Simulation summary

MgCr2HfS6 (space group R3) / r2SCAN / cohesion energy calculated with SO coupling: 4.55 eV per atom
Ir(HF2)F4 (space group C2/m) / r²SCAN+rVV10 / cohesion energy calculated with SO coupling: 3.45 eV per atom
MgZn2IrO6 (space group R3) / r2SCAN / cohesion energy calculated with SO coupling: 4.32 eV per atom
Nb1 Pt14 Rh1 (space group P4/mmm, #123) / r2SCAN / cohesion energy calculated with SO coupling: 5.42 eV per atom
Al1 Hf1 Rh1 V1 (space group F$\bar{4}$3m, #216) / r2SCAN / cohesion energy calculated with SO coupling: 5.63 eV per atom
Ca1 Cr1 Ir1 O6 (space group P$\bar{3}$1c, #163) / r2SCAN / cohesion energy calculated with SO coupling: 5.05 eV per atom
PtC$_{2}$N$_{2}$H$_{8}$Cl$_{2}$ (space group P$\bar{1}$, #2) / r²SCAN+rVV10 / cohesion energy calculated with SO coupling: 3.86 eV per atom
PtH$_{14}$C$_{10}$O$_{4}$ (space group P$\bar{1}$, #2) / r²SCAN+rVV10 / cohesion energy calculated with SO coupling: 4.69 eV per atom
Hf1 Li1 Mn1 S4 (space group Imma, #74) / r2SCAN / cohesion energy calculated with SO coupling: 4.65 eV per atom
Co1 Ir1 Li2 Si2 Ti2 (space group P$\bar{4}$m2, #115) / r2SCAN / cohesion energy calculated with SO coupling: 4.84 eV per atom
2H-LiTaS$_{2}$ / r2SCAN / cohesion energy calculated with SO coupling: 5.18 eV per atom
sodium tetratungstate (Na$_{2}$W$_{4}$O$_{13}$) (space group P$\bar{1}$, #2) / r2SCAN / cohesion energy calculated with SO coupling: 5.98 eV per atom
Li6OsO6 (space group R-3) / r2SCAN / cohesion energy calculated with SO coupling: 4.52 eV per atom
Pt6 Rh5 V1 (space group Immm, #71) / r2SCAN / cohesion energy calculated with SO coupling: 5.35 eV per atom
Cu1 F11 Hf2 (space group C2/c, #15) / r2SCAN / cohesion energy calculated with SO coupling: 5.14 eV per atom
ordered Hf$_{1.5}$Zr$_{1.5}$Al (space group R32, #155) / r2SCAN / cohesion energy calculated with SO coupling: 5.45 eV per atom
C6H16N2S4W (space group P-1) / r²SCAN+rVV10 / cohesion energy calculated with SO coupling: 4.20 eV per atom
Ir1 K3 O6 Rh2 (space group C2/m, #12) / r2SCAN / cohesion energy calculated with SO coupling: 4.28 eV per atom
F8 Rb2 Xe1 (space group Imm2, #44) / r2SCAN / cohesion energy calculated with SO coupling: 2.39 eV per atom
H7 Li1 Mg2 Os1 (space group P6$_{3}$/mmc, #194) / r2SCAN / cohesion energy calculated with SO coupling: 3.06 eV per atom
LiYHf2N4 (space group Cmcm) / r2SCAN / cohesion energy calculated with SO coupling: 6.38 eV per atom
platinum(IV) pyrophosphate (PtP$_{2}$O$_{7}$) (space group P$\bar{1}$, #2) / r2SCAN / cohesion energy calculated with SO coupling: 4.96 eV per atom
Os3H2C8O8S2 (space group C2/c) / r²SCAN+rVV10 / cohesion energy calculated with SO coupling: 5.86 eV per atom
Ca2 Ir1 Ni3 (space group R$\bar{3}$m, #166) / r2SCAN / cohesion energy calculated with SO coupling: 4.32 eV per atom